* ZrPd2In5 [I4/mmm, #139]: PET-OMat-S (machine-learned potential) modulus of rigidity (Hill average) 30.48 GPa, polycrystalline Young's modulus (Hill) 81.20 GPa, elastic stiffness constant C11 114.4 GPa, elastic stiffness constant C12 53.12 GPa, elastic stiffness constant C13 68.73 GPa, elastic stiffness constant C33 117.3 GPa
* Sn2ZrO4 [P42/mbc, #135]: B3LYP calculated energy band gap 3.43 eV
* VCo3 [P63/mmc, #194], -1.5% biaxial strain in the (0001) plane: PET-OMat-S (machine-learned potential) E_strained − E_unstrained 7.861 meV/atom, direction-averaged in-plane stress σip (positive for tension) -7.975 GPa
* In2NP [P3m1, #156], P3m1 order with 38% unlike pairs: LDA (remark: doubtful: it includes the strain energy of another functional's geometry) formation energy from the elements -0.10 eV/atom
* Rb2InBiBr6 [Fm-3m, #225], on the lattice of Rb2InBiI6: r2SCAN calculated energy band gap 2.03 eV
* KMn2F7 [Cmmm]: r2SCAN total magnetic moment per atom 0.80 μ_B/atom
* Nb6AlIn [Pm-3, #200]: mBEEF mean density of states in a window of roughly ±0.2 eV centred on EF 1.267 states/eV per atom
* KUCuTe3 [Cmcm, #63]: PBEsol mean density of states in a window of roughly ±0.4 eV centred on EF 1.047 states/eV per atom, spin polarisation near the Fermi level 99.00 %, maximum local spin moment 2.113 μB, modulus of rigidity (Hill average) 9.60 GPa, polycrystalline Young's modulus (Hill) 25.33 GPa, Poisson's ratio (Voigt–Reuss–Hill average) 0.319
* InFeB2O6 [R-3, #148], spins parallel: TASK maximum local spin moment 4.317 μB
* SrCa2As2 [P-3m1]: SevenNet-0 (machine-learned potential) formation energy from the elements -1.17 eV/atom
* K2FeRuO6 [R3m, #160]: HSE06 maximum local spin moment 1.897 μB
* KTlCdSnSe4 [I222, #23]: r2SCAN formation energy from the elements -0.78 eV/atom
* V3B2 [P4/mbm, #127], -1.6% biaxial strain in the (001) plane: PBEsol mean density of states in a window of roughly ±0.2 eV centred on EF 0.342 states/eV per atom, E_strained − E_unstrained 9.647 meV/atom, direction-averaged in-plane stress σip (positive for tension) -10.17 GPa
* SiTe3 [P4/mmm]: SCAN+rVV10 volume 28.3 Å3/atom
* AlGaTe2 [Cm, #8], +1.5% biaxial strain in the (001) plane: HSE06+D3 calculated energy band gap 1.26 eV
* Hf2Ge [I4/mcm, #140], -0.8% biaxial strain in the (110) plane: HSE06 volume 19.1 Å3/atom